PBEsol gives cubic ZnNi4Yb (space group F-43m) (remark: without LO-TO splitting) a top zone-centre optical mode of 353 cm-1.

PBEsol predicts that trigonal IrBaSiO6 (space group P312) (+2% uniaxial deformation along [11-20]) (remark: doubtful; without LO-TO splitting) has a top zone-centre optical mode of 733 cm-1.

PBEsol predicts that tetragonal MnKS2 (space group I-4m2) (remark: not the ground state; without LO-TO splitting) has a top zone-centre optical mode of 332 cm-1.

HSE06 gives monoclinic Pt3PdS4 (space group C2/m) (remark: without LO-TO splitting) a top zone-centre optical mode of 385 cm-1.

optB88-vdW gives TiSe2 (space group P63mc) (+0.8% biaxial strain in the (0001) plane) (remark: without LO-TO splitting) a top zone-centre optical mode of 293 cm-1.

PBEsol gives AgTeO (space group P1) (-2% biaxial strain in the (001) plane) (remark: without LO-TO splitting) a top zone-centre optical mode of 607 cm-1.

GFN1-xTB (tight binding) predicts that hexagonal Al3P2As (space group P63mc) (remark: without LO-TO splitting) has a top zone-centre optical mode of 434 cm-1.

SevenNet-0 (machine-learned potential) gives CaAlGa2 (space group Cmcm) (remark: without LO-TO splitting) a top zone-centre optical mode of 230 cm-1.

HSE06 gives alarsite (aluminum arsenate) ((0001) biaxial strain, ε = +0.75%) (remark: without LO-TO splitting) a top zone-centre optical mode of 1048 cm-1.

PBEsol gives orthorhombic SnLi2K2Te4 (space group Fmm2) ((001) biaxial strain, ε = +2.4%) (remark: without LO-TO splitting) a top zone-centre optical mode of 356 cm-1.

PBEsol predicts that monoclinic W2VCN2 (space group C2) (under 10 GPa) (remark: without LO-TO splitting) has a top zone-centre optical mode of 760 cm-1.

PBEsol predicts that cubic CuPd2Cd (space group Fm-3m) (fixed ZnPd2Cu cell) (remark: without LO-TO splitting) has a top zone-centre optical mode of 250 cm-1.